Within GGA-PBEsol, Mo3Te4 (space group R-3) (+1.6% biaxial strain in the (11-20) plane, other dimensions held) is found to have a strain-induced change in total energy of 3.644 meV per atom and a half-trace of the in-plane stress tensor (compression negative) of 1.394 GPa. Within r2SCAN+rVV10, TlHCl₂ (space group P2₁/m) (remark: doubtful: it relaxed to a cell whose proportions differ from the given one's by over 8%) is found to have a m_h* (harmonic average over directions) of 0.929 m₀, a G_Hill of 4.24 GPa, an E_Hill of 11.46 GPa and a Hill-averaged Poisson ratio of 0.351. Within r²SCAN, TaNb₃P₈ (space group P1) (+3.6% isotropic strain within the (001) plane) is found to have a calculated bandgap of 0.00 eV. Within GGA-PBEsol, Ti₄PtGa (space group I422) (+2.4% biaxial strain parallel to (110), zero out-of-plane strain) is found to have an electronic DOS in a window of about ±0.2 eV centered on the Fermi energy of 1.411 states/eV per atom, a strain-induced change in total energy of 15.94 meV per atom and a half-trace of the in-plane stress tensor (compression negative) of 6.490 GPa. Nb₁₁Ta (space group Cmmm) (9 GPa) was studied in GFN1-xTB (tight binding), where its cell volume per atom equals 17.6 Å3/atom. Si₇C (space group Pm) (+1% isotropic strain within the (100) plane) was studied in rSCAN, where its electronic DOS in a window of about ±0.2 eV centered on the Fermi energy equals 0.050 states/eV per atom. KLaZrSnO₆ (space group P4̄2c) was studied in mBJ, where its calculated bandgap equals 4.01 eV. wurtzite-stannite Cu2ZnGeS4 (space group Pmn21) (-0.8% uniaxial strain along [010]) was studied in MACE-MPA-0+D3(BJ) (machine-learned potential), where its strain-induced change in total energy equals 0.302 meV per atom and its uniaxial stress σ (positive in tension) equals -0.657 GPa. Within SevenNet-0 (machine-learned potential), Ti2Ta3Nb3 (space group Immm) is found to have a ΔE_f of 0.00 eV per atom. Within HSE, AuZnI₃ (space group C2/m) (lattice fixed to that of InZnI₃) (remark: doubtful: a control may not isolate what it is meant to, or may not be quite as described) is found to have a calculated E_g^dir of 3.361 eV and a median optical transition energy E_med of 7.089 eV. 1T-SiTe2 (space group P-3m1) was studied in rev-vdW-DF2, where its spectral reflectance at 589 nm equals 33.51 %, its refractive index at 589 nm equals 2.848, its extinction coefficient at 589 nm equals 1.526, its refractive index at 193 nm equals 1.349 and its extinction coefficient at 193 nm equals 2.241. Within AM05, InGa₂BAs₄ (space group R3m) is found to have an electronic DOS in a window of about ±0.2 eV centered on the Fermi energy of 0.033 states/eV per atom.